Calculated properties

According to r²SCAN, an O atom (bonded to 2 Ga and 1 Zn at 1.84 to 1.98 Å) in low-density a-InGaZnO4 model with ρ = 5.24 g·cm⁻³ (sample 3, generated by quenching, no defect introduced) (remark: such values missed their lab check; a learned potential made the glass) has a quadrupole coupling C_Q of ¹⁷O of 5.18 MHz and a field-gradient asymmetry η of 0.29.